Simulation summary

We ran r2SCAN meta-GGA on the neutral Zr_Co defect in Zr2Co6B (Fm-3m) (supercell of 36 atoms) and found that its displacement d_max of the most displaced host atom is 0.228 Å.

We ran r2SCAN+rVV10 on a neutral Rh vacancy (site 2 of 5) in CrFeRh14 (P4/mmm) (32-atom cell, from the pure elements) (remark: doubtful: it includes the strain energy of another functional's geometry) and found that its formation energy E_f is 1.82 eV.

We ran optB88-vdW on the In_Si defect in orthorhombic beryllium silicon nitride (site fraction 1/8) and found that its net spin magnetisation per cell is 0.954 μB and its max. atomic spin moment ms is 0.170 μB.

We ran r2SCAN meta-GGA on a film with its surfaces parallel to the (001) planes of ScTiIr (slab thickness of about 8 Å, indexed in the ordered cell, Sc atoms nearest the surface replaced with Y) and found that its electronic density of states near the Fermi level (within about 0.2 eV) is 0.885 states/eV per atom, its spin polarization near the Fermi level is 6.39 % and its max. atomic spin moment ms is 0.452 μB.

When Ag4Cd2SnGeS8 (Pm) is calculated with DFT (PBEsol), the electron effective mass is 0.09 m_0.

When the neutral V_Fe defect (14-fold site) in UFe5Si3 (P4/mmm) (supercell of 36 atoms) is calculated with DFT (PBEsol) (remark: doubtful), the mean radial displacement of the defect's first coordination shell (positive outward) is -0.015 Å and the displacement d_max of the most displaced host atom is 0.044 Å.

We ran HSE06 hybrid DFT on the (11-20) face of Cu2SnP2 (P-3m1) (thickness t = 7.6 Å) and found that its E_vac − EF is 4.66 eV.

We ran DFT-LDA on the Se_P defect (site 4 of 8) in TlP5 (thallium pentaphosphide) (Pmc21) (site fraction 1/20) and found that its calculated largest eigenvalue gap in the neighborhood of the Fermi level is 0.375 eV and its calculated energy separation between the highest filled and lowest empty states is 0.000 eV.

When Pd5AgZn4 (P4/mmm) is calculated with r2SCAN meta-GGA, the formation energy from the elements is -0.52 eV per atom.

When Cs2K2ZnBi2 (R-3m) is calculated with TPSSh, the V/N is 50.3 Å³ per atom.

We ran DFT (PBEsol) on a neutral Ga-on-Al antisite (site 2 of 5) in GaAl5As3Sb3 (Cm) (24-atom cell, from the pure elements) (remark: doubtful: it relaxed to a cell whose proportions differ from the given one's by over 8%) and found that its formation energy E_f is -0.04 eV.

We ran PET-OMat-S (machine-learned potential) on a neutral Si vacancy (site 4 of 5) in Pt2Ni6Ge3Si5 (Pm) (32-atom cell, from the pure elements) and found that its formation energy E_f is 1.83 eV.